Simulation summary

r²SCAN run on amorphous InGaZnO4, In atom (with a share of the trapped electrons; neighbours O at 2.07, 2.17 and 2.19 Å; nearest metal Ga at 2.66 Å; 1.62 Å from the defect) at an O vacancy (charge 0; the missing O was bonded to 1 In, 1 Ga and 1 Zn; nearest metals In at 1.6 Å, Ga at 1.7 Å, Zn at 2.2 Å, Zn at 3.0 Å and Ga at 3.6 Å) (remark: not checked against measurements; a learned potential made the glass; with the core hole its sign may differ) finished: initial-state In 1s core-level binding energy shift relative to the In average in the defect-free film = 0.66 eV, initial-state In 1s core-level binding energy shift relative to the same atom in the defect-free structure = 0.28 eV